chalcopyrite CuAlSe<sub>2</sub>, uniaxial strain ∥ [110]: +2.25% by LC-ωPBE (remark: without LO-TO splitting) → maximum zone-center phonon frequency (no LO-TO splitting) 387 1/cm
Al2NP [P3m1], -1% biaxial strain in the (0001) plane by DFT-r2SCAN (remark: without LO-TO splitting) → maximum zone-center phonon frequency (no LO-TO splitting) 749 1/cm
monoclinic Mg1 S2 Te2 Zn3 [C2, #5] by DFT-r2SCAN (remark: without LO-TO splitting) → maximum zone-center phonon frequency (no LO-TO splitting) 349 1/cm
orthorhombic Pb3 Si3 Sn2 [Cmm2, #35] by PET-MAD-S 1.6 (machine-learned potential) (remark: without LO-TO splitting) → maximum zone-center phonon frequency (no LO-TO splitting) 394 1/cm
monoclinic Al2 In1 S3 [C2/m, #12] by HSE06+D3(BJ) (remark: without LO-TO splitting) → maximum zone-center phonon frequency (no LO-TO splitting) 493 1/cm
hexagonal Ga1 Ni1 Y1 [P6<sub>3</sub>/mmc, #194] by DFT-PBEsol (remark: without LO-TO splitting) → maximum zone-center phonon frequency (no LO-TO splitting) 230 1/cm
orthorhombic Cl4 Na2 Pb1 [Cmmm, #65] by DFT-r2SCAN (remark: without LO-TO splitting) → maximum zone-center phonon frequency (no LO-TO splitting) 200 1/cm
tetragonal Au4 Nb1 [I4/m, #87], uniaxial strain ∥ [001]: -1.6% by DFT-HSE06 (remark: without LO-TO splitting) → maximum zone-center phonon frequency (no LO-TO splitting) 164 1/cm